{"compound": "amorphous SiO2 with 4.1 OH per nm²", "system": "reaction O-H* + RuCp2 → O-Ru(C5H5)* + CpH (RuCp2 = bis(cyclopentadienyl)ruthenium) at a full inhibitor layer of butylphosphonic acid (bound by BuPO3H2 + OH* → PC4H10O3* + H2O; 3.4 per nm²), less one molecule per cell,, 1.45 nm² cell, gas at 10 Pa", "method": "transition-state theory on optB88-vdW//r2SCAN+rVV10", "remark": "not checked against measurements; an unconfirmed saddle; one patch of a glass that a learned potential made; the slab has a lower form; with estimated vibrations", "log10[k(250 °C)/s⁻¹] for the adsorbed precursor state reacting": -9.4}
{"compound": "bare W(110)", "system": "(cyclopentadienyl)trimethoxohafnium adsorbed on a full inhibitor layer of acetic acid (bound by AcOH → C2H3O2* + ½ H2; 7.4 per nm²), 1.48 nm² cell", "method": "transition-state theory on optB88-vdW//r2SCAN+rVV10", "remark": "not checked against measurements; with estimated vibrations", "log10 of the first-order rate constant for molecular desorption in s⁻¹ at 150 °C": 11.3, "log10 of the first-order rate constant for molecular desorption in s⁻¹ at 250 °C": 12.6}
{"compound": "atomic Si adlayer on Pt(111)", "system": "supercell area of 1.29 nm²", "method": "optB88-vdW//rev-vdW-DF2", "ΔEf per adsorbate at 0.8 nm^-2 vs. SiH4(g) and H2(g), mean [eV]": -1.75, "ΔEf per adsorbate at 2.3 nm^-2 vs. SiH4(g) and H2(g), mean [eV]": -1.70, "ΔEf per adsorbate at 4.7 nm^-2 vs. SiH4(g) and H2(g), mean [eV]": -1.61, "ΔEf per adsorbate at 5.4 nm^-2 vs. SiH4(g) and H2(g), mean [eV]": -1.52, "ΔEf per adsorbate at 9.3 nm^-2 vs. SiH4(g) and H2(g), mean [eV]": -1.07, "ΔEf per adsorbate at 15.5 nm^-2 vs. SiH4(g) and H2(g), mean [eV]": -0.68}
{"compound": "GeH4 adsorbed on hydroxylated hexagonal La2O3(0001) with 10.0 OH per nm²", "system": "adsorbed as the whole molecule, 0.83 per square nanometre", "method": "r2SCAN+rVV10", "remark": "one of several forms of this termination; the surface is metastable, as it has a lower form", "net QTAIM charge of the adsorbate [e]": -0.01, "ΔE_vac on adsorption [eV]": 0.15}
{"compound": "NiSi2", "space_group": "Fm-3m, #225", "system": "isolated 0.62 nm thick (111) slab, atomic layers: 6, termination: Si on Ni (both surfaces), as-cut outer layer spacing: 0.78 Å, adsorbate: N (ordered, top surface), coverage: 8 atoms/nm², temperature: 300 K, current direction: [1-21]", "method": "PBEsol on rescaled r2SCAN geometries", "remark": "not checked against measurements", "ballistic Landauer conductance per width [G₀/nm]": 4.44, "ballistic electrical conductance divided by cross-section area [×10¹⁵ S/m²]": 0.553, "ballistic conductance per area normalized to the bulk value": 0.909, "conductivity ratio σ/σ_bulk assuming equal, constant relaxation times": 0.707}
{"compound": "the reaction TiCl3* → TiCl2* + Cl* on Si-terminated TiSi(210) (axes b < c < a)", "method": "rev-vdW-DF2", "remark": "this method missed its lab check", "activation energy from the adsorbed reactant [eV]": 0.63}
{"compound": "nitrogen at the asymmetric Σ75 (3 -4 0)/(2 -11 10) grain boundary with 52.2° misorientation in body-centered cubic molybdenum", "system": "lowest arrangement found, 2.69 solute atoms per nm²", "method": "r2SCAN meta-GGA", "minimum N-Mo distance [Å]": 2.00, "mean Bader charge QB per N impurity atom [e]": -1.48, "average Voronoi volume per N solute atom [Å^3]": 10.8}
{"compound": "disordered RuO2 layer on Ru(0001), with 3.8 OH per nm² (a model of ruthenium's native oxide) versus amorphous SiO2 with 4.1 OH per nm²", "system": "initial uptake of HfCl4 after the inhibitor aniline (100 Pa; a layer with a one-molecule gap in each cell wherever it stays), precursor at 10 Pa", "method": "transition-state theory on r2SCAN+rVV10 (no better than guessing on published processes)", "remark": "this method missed its lab check on sticking probabilities; first steps on ideal surfaces, not a film's selectivity; one patch of a glass that a learned potential made; the slab has a lower form; this approach missed its lab check on selectivity; uptake on oxidised Ru may be too high", "log₁₀ of the uptake selectivity ratio, oxidized Ru over SiO2, at 250 °C": 0.0, "log₁₀ of the uptake selectivity ratio, oxidized Ru over SiO2, at 350 °C": 0.0}
{"compound": "N occupying the oxygen site in underdense a-InGaZnO4 (ρ = 4.75 g cm⁻³)", "system": "O site, original bond lengths 1.82 Å (Ga), 2.15 Å (In), 2.16 Å (In), Fermi energy at the CBM, relative to ½N2 and ½O2", "method": "HSE06 hybrid DFT", "remark": "a learned potential made the glass; not checked against measurements, and a related check on crystals missed; one site in one model", "energy required to form the defect in charge state +1 [eV]": 6.42, "energy required to form the defect in charge state -1 [eV]": 3.78}
{"compound": "non-crystalline In-Zn oxide of metal composition In:Zn = 5:1", "system": "O atom (bonded to 3 In and 1 Zn; 4.00 Å from the defect) at an O vacancy holding two H (charge +2; as one H on metal and a hydroxyl; the missing O was bonded to 3 In; nearest metals In at 2.1 Å, In at 2.1 Å, In at 2.3 Å, In at 3.4 Å and In at 3.6 Å)", "method": "LAK on r2SCAN geometries", "remark": "such values missed their lab check; a learned potential made the glass; includes a lasting rearrangement of the glass", "¹⁷O quadrupolar coupling constant C_Q [MHz]": -1.77}
{"compound": "monoclinic HfO2", "system": "Ir in an interstitial position, net spin moment: 0 μB for charge +1, 1 μB for charge 0", "method": "HISS", "remark": "one charge is never the lowest (negative U); this method missed its lab check", "(+/0) charge transition level above the VBM [eV]": 5.87, "(+/0) charge transition level below the CBM [eV]": 0.71}
{"compound": "HfZrO4", "space_group": "Cmmm, #65", "system": "W in an interstitial position", "method": "DD-RSH-CAM", "remark": "a lower state may be missing; spin-orbit coupling matters here, and is left out; less sure for a partly filled d or f shell; an unsure finite-size correction; this method missed its lab check", "(6+/5+) charge transition level above the VBM [eV]": 2.91, "(6+/5+) charge transition level below the CBM [eV]": 3.54}
{"compound": "Si (Fd-3m) doped with 1.56 at.% substitutional Bi (7.7×10²⁰ cm⁻³)", "system": "without spin-orbit coupling, periodic arrangement of neutral dopant atoms, undoped bulk r2SCAN cell dimensions", "method": "LAK on r2SCAN geometries", "remark": "not checked against measurements", "Bloch spectral weight of the unfolded band at the Fermi level EF [%]": 68, "fraction of the band's weight on bismuth at the Fermi surface [%]": 8.5, "projected weight of the undoped band on the atom to be replaced, at the Fermi surface [%]": 1.6}
{"compound": "non-crystalline Ga-Zn oxide of metal composition Ga:Zn = 5:1", "system": "Ga atom (bonded to 5 O; 3.97 Å from the defect) at interstitial H (charge -1; as H on metal; nearest metals Ga at 1.7 Å, Ga at 2.0 Å, Ga at 2.2 Å, Ga at 2.7 Å and Ga at 2.9 Å)", "method": "r2SCAN meta-GGA", "remark": "such values missed their lab check; a learned potential made the glass; usually not the lowest form at this charge", "C_Q(⁷¹Ga) [MHz]": 19.8, "EFG tensor asymmetry": 0.14}
{"compound": "zincblende ZnSe", "space_group": "F-43m, #216", "system": "B in an interstitial position, μi = μi(pure element) for every species", "method": "r2SCAN with HSE06 band edges", "remark": "a lower state may be missing; not checked against measurements", "E_form (EF at midgap) [eV]": 4.06, "equilibrium charge state for a mid-gap Fermi level [e]": 1}
{"compound": "substrate-free TiO2 film (tetragonal rutile, P42/mnm) with (110) orientation and 8 layers of cations", "system": "no adsorbates", "method": "r2SCAN+rVV10", "remark": "not checked against measurements", "bond length averaged over cation layer 1 as counted from each of the two surfaces [Å]": 1.916, "bond length averaged over cation layer 2 as counted from each of the two surfaces [Å]": 1.942, "bond length averaged over cation layer 3 as counted from each of the two surfaces [Å]": 1.948, "bond length averaged over cation layer 4 as counted from each of the two surfaces [Å]": 1.950}
{"compound": "Ru(0001) with one hcp-bound O atom per four top-layer Ru atoms (2×2 periodicity)", "system": "surface Ru atom (bonded to 9 Ru, and to C of the adsorbate; 1.2 Å below the adsorbate-free surface's top heavy atom; one of 3 alike) beside reacted hexafluorobutadiene (split into F (on Ru) and C4F5 (on O and Ru)), adsorption density 0.99 nm⁻²", "method": "r2SCAN ΔSCF on r2SCAN+rVV10 geometries", "remark": "its lab check passed, but had no case like this; other products may be lower", "Ru 3d5/2 core-level binding energy relative to EF (calibrated against one experimental peak) [eV]": 279.86, "XPS chemical shift of Ru 3d5/2 from the substrate component [eV]": -0.13, "Ru 3d5/2 initial-state shift vs. the substrate line [eV]": -0.20, "core-hole screening contribution to the Ru 3d5/2 BE shift relative to the substrate signal [eV]": 0.07}
{"compound": "Si-I", "system": "Re in an interstitial position, net spin moment: 1 μB for charge 0, 2 μB for charge -1", "method": "HSE06 hybrid DFT", "remark": "the spin is unsure; such barriers missed their lab check, and real ones can be far lower", "electron capture barrier Eb (classical, CCD, initial charge state q = 0) [eV]": 0.01, "Marcus-theory energy barrier to electron capture, initial charge 0 [eV]": 0.01}
{"compound": "β-Si3N4(0001) with 6.0 F and 6.0 NH per nm²", "system": "C atom (in CH3; bonded to 3 H, and to Si of the surface) of reacted AlMe2(OiPr) (split into C4H10AlFO (with F from the slab, on F) and CH3 (on Si)), adsorption density 0.67 nm⁻²", "method": "r2SCAN ΔSCF on r2SCAN+rVV10 geometries", "remark": "its lab check passed, but had no case like this; other products may be lower", "BE(C 1s) relative to E_vac of the surface prior to adsorption (single-line experimental calibration) [eV]": 289.19}
{"compound": "GaAs", "space_group": "F-43m", "system": "ordered alloy with C on 1 of 8 Ga sites, neutral Ga7CAs8 cell of symmetry F-43m, in tension along [111], other stresses relaxed", "method": "r2SCAN meta-GGA", "remark": "run without spin, though a magnetic state lies lower at the highest stress", "transverse strain along [1-10] at 1% tensile strain [%]": -0.2, "transverse strain along [1-10] at 2.5% tensile strain [%]": -0.5, "transverse strain along [1-10] at 5% tensile strain [%]": -1.0, "transverse strain along [1-10] at 6.2% tensile strain [%]": -1.3, "transverse strain along [1-10] at 7.5% tensile strain [%]": -1.5, "transverse strain along [1-10] at 10% tensile strain [%]": -1.8}
{"compound": "Ag2ScAl", "space_group": "Fm-3m, #225", "method": "RPBE + Boltzmann transport with electron-phonon scattering", "remark": "the same calculation in r2SCAN missed its lab check on Hall coefficients for a constant mean free path", "ordinary Hall coefficient R0 in the weak-field limit at 295 K (negative for electron-like carriers) [×10⁻¹⁰ m³/C]": 0.710, "phonon-limited μH(295 K) [cm²/(V s)]": 3.6}
{"compound": "neutral Ar atom interacting with a neutral Co atom in vacuum", "system": "b = 0 trajectory on the lowest electronic state found, as a function of relative translational energy", "method": "scalar-relativistic MP2", "remark": "not checked against measurements; less sure, as one determinant describes the pair poorly; far from CCSD(T), as second order isn't enough", "minimum internuclear distance at a collision energy of 10 eV [Å]": 1.423}
{"compound": "SiI* + H* → HI* + Si* on NiSi (111), mixed Ni–Si terminated surface", "method": "r2SCAN+rVV10//rev-vdW-DF2", "remark": "the same calculation in rev-vdW-DF2 missed its lab check", "reaction barrier referenced to the separately adsorbed reactants [eV]": 1.87}
{"compound": "dissociation of adsorbed AlHI2 into adsorbed AlI2 and H on the Al/Co-terminated CoAl(110) surface", "method": "harmonic transition-state theory on r2SCAN+rVV10//rev-vdW-DF2", "remark": "the same calculation in rev-vdW-DF2 missed its lab check on barriers; only an estimate, as no saddle converged; the slab's lower magnetic state isn't used", "base-10 logarithm of the reactive sticking coefficient at 300 °C": 0.0}